Calculated properties

We ran PBEsol on the band of the Ge-Si stretch of SiH3 bonded to Ge (2 modes per cell) at the reacting site after the step Si2H6(g) → SiH3* + SiH3* (at the two atoms of one dimer (bare Ge and bare Ge)) on (2×1) Si(001) with H termination everywhere else (cell area 2.4 nm²) (remark: not checked against measurements; the product may have lower forms) and found that its infrared intensity (per cell, field normal to the surface) is 0.0 km/mol.
We ran DD-PBE0 on one added water molecule (whole or as two hydroxyls) in amorphous In-Ga oxide (In:Ga = 1:1) (at a site beside a void where it rests at charge 0 as two hydroxyls, with O bonded to In at 2.16 Å, In at 2.16 Å, Ga at 2.17 Å, and O bonded to Ga at 2.09 Å, In at 2.18 Å, Fermi level at the conduction band minimum, against water vapour) (remark: a learned potential made the glass; not checked against measurements, and a related check on crystals missed; without dispersion; one site in one model) and found that its formation energy (charge 0) is -0.76 eV.
When the reaction cyclo[CCHCHCHCH]* → CHCHCHCHC* on Ru/Si-terminated CsCl-type RuSi(110) is calculated with harmonic transition-state theory on r2SCAN+rVV10//rev-vdW-DF2 (remark: the same calculation in rev-vdW-DF2 missed its lab check on barriers; the surface itself rearranges), the log10 of the backward rate constant in s⁻¹ (300 °C) is 2.9.
When a Ga atom (neighbours O at 1.84, 1.87 and 1.89 Å; H at 1.60 Å; nearest metal Zn at 2.72 Å; 1.6 Å from the defect) at interstitial H (charge -1; as H on metal; nearest metals Ga at 1.6 Å, Zn at 1.8 Å, Zn at 2.9 Å, Ga at 3.1 Å and Zn at 3.5 Å) in glassy InGaZnO<sub>4</sub> is calculated with HSE06 on r2SCAN geometries (remark: such values missed their lab check; a learned potential made the glass; usually not the lowest form at this charge; includes a lasting rearrangement of the glass), the quadrupole coupling C_Q of ⁷¹Ga is 13.6 MHz and the field-gradient asymmetry η is 0.67.
When Os on Si's site in beta-Si3N4 in P63/m (net spin 1 μB at charge -5 and 0 μB at charge -6) is calculated with DD-r2SCAN (remark: an unsure charge correction), the mass-weighted displacement ΔQ between the charge states (-5/-6) is 1.21 amu^½ Å and the largest displacement of an atom between the charge states (-5/-6) is 0.09 Å.
When a regular Si-Si bond with added F near the interface of SiO2 on Si(001) (within non-crystalline SiO<sub>2</sub>, 0.2 Å from interface no. 2) is calculated with r2SCAN (remark: one site in one model; not checked against measurements), the binding energy (positive if bound) relative to interstitial F 7.0 Å into the Si (Fermi level at the VBM of Si) is 0.89 eV.
We ran r2SCAN on Al-terminated L12 Al3Sc(100) with one adsorbed H atom per cell (cell cross-section parallel to the surface: 134 Å²) and found that its mean Al-H bond length between added atoms and the substrate is 1.81 Å.
We ran PBEsol + Boltzmann transport on the clean, atomically smooth (110) surface of body-centered cubic tungsten (cell cross-section parallel to the surface: 114 Å²) (remark: the same calculation in r2SCAN missed its lab check) and found that its diffuseness 1 - p of electron scattering (share of drift momentum lost, 0 if specular) is 0.060, its added resistivity times thickness per surface of a thick film (averaged over current directions) is 0.80 μΩ cm nm, its added resistivity times thickness per surface of a thick film (current along [001]) is 0.61 μΩ cm nm, its added resistivity times thickness per surface of a thick film (current along [1-10]) is 0.99 μΩ cm nm, its diffuseness 1 - p of electron scattering (share of drift momentum lost, 0 if specular) (before relaxation) is 0.065 and its added resistivity times thickness per surface of a thick film (if it were fully diffuse) is 13.42 μΩ cm nm.
We ran PBE0-D3(BJ)//ωB97X-D3(BJ) on gaseous Mo(N(CH3)2)3(CH3O) and found that its energy of the triplet relative to the singlet is 26.0 kJ/mol.
When gaseous RuCl(NH2) (name: amidochlororuthenium) is calculated with B2GP-PLYP-D3(BJ)//ωB97X-D3(BJ) (remark: not checked against measurements), the vertical ionization energy is 8.93 eV, the adiabatic ionization energy is 8.54 eV, the vertical electron affinity is 1.85 eV and the adiabatic electron affinity is 1.92 eV.
When the vacancy–Sn complex (V<sub>O</sub>–Sn<sub>Si</sub>) in alpha-quartz silica in P3<sub>2</sub>21 (spin-polarized, total moment 0 μB at charge state +2 and 1 μB at charge state +1) is calculated with r2SCAN (remark: it has rearranged away from the named sites; one charge is never the lowest (negative U); an unsure charge correction; one vibration describes it poorly; such barriers missed their lab check, and real ones can be far lower), the classical capture barrier from the configuration-coordinate curves (hole capture at charge +1) is 0.18 eV and the Marcus capture barrier (hole capture at charge +1) is 0.16 eV.
When the gas-phase dissociative electron attachment e⁻ + OsF4 → OsF3 + F⁻ is calculated with ωB97M-V//ωB97X-D3(BJ) (remark: not checked against measurements; a ground state's spin is unsure), the thermochemical threshold energy at 0 K is 0.86 eV.